First-principles data

NiPtC$_6$N$_6$ in Fm$\bar{3}$m, no. 225, neutral antisite carbon on the nitrogen sublattice, 28-atom host supercell by MGGAC -> net spin moment of the cell 2.998 μB, largest spin moment on one atom 1.732 μB
BiSrSe$_2$F, germanium dopant on a bismuth site in a sheet, 1 of 4 replaced by LDA (remark: doubtful) -> net spin moment of the cell 0.000 μB, largest spin moment on one atom 0.000 μB
ThLi$_2$Cs$_2$Se$_4$ in C2/m, no. 12, neutral selenium vacancy (3-fold site), 27-atom host supercell by MS1 -> net spin moment of the cell 0.001 μB, largest spin moment on one atom 0.060 μB
MgLiFrTe$_2$ in I$\bar{4}$m2, no. 119, neutral lithium vacancy, 25-atom host supercell by r2SCAN -> net spin moment of the cell 1 μB, largest spin moment on one atom 0.108 μB
Ga7P3AsSb3 in P1, neutral Ga vacancy (site 2 of 7), 42-atom cell by r²SCAN+D4 (remark: doubtful) -> net spin moment of the cell 0.375 μB, largest spin moment on one atom 0.033 μB
Ti$_2$ZrHf$_2$S$_{10}$ in P3m1, no. 156, bromine dopant on a sulfur site (site 8 of 10), 1 of 30 replaced by mTASK (remark: doubtful) -> net spin moment of the cell 0.372 μB, largest spin moment on one atom 0.119 μB
NiMgF$_5$ in C2/c, no. 15, neutral antisite magnesium on the nickel sublattice, 28-atom host supercell by CAM-B3LYP (remark: not the ground state) -> net spin moment of the cell 2 μB
Al$_3$InN$_4$ in Amm2, no. 38, neutral aluminum vacancy (site 2 of 2), 32-atom host supercell by PBEsol -> net spin moment of the cell 3 μB, largest spin moment on one atom 0.551 μB
Cd$_4$Mg$_2$S$_3$Se$_3$ in P2/m, no. 10, arsenic dopant on a selenium site (next to 2 Cd and 4 Mg), 1 of 6 replaced by HSE06 (remark: doubtful) -> net spin moment of the cell 0.000 μB, largest spin moment on one atom 0.000 μB
Li$_3$Cs$_2$I$_5$ in C2/m, no. 12, tellurium dopant on an iodine site (3-fold site), 10% Te substitution by PBEsol -> net spin moment of the cell 1 μB, largest spin moment on one atom 0.427 μB
rocksalt AlN, iron dopant on an aluminum site, 1 of 16 replaced by PBEsol -> net spin moment of the cell 1 μB, largest spin moment on one atom 0.842 μB
MnB4O7 in Cmcm, Si substituting for B (site 1 of 2), 1 in 16 by LDA -> net spin moment of the cell 19 μB, largest spin moment on one atom 4.346 μB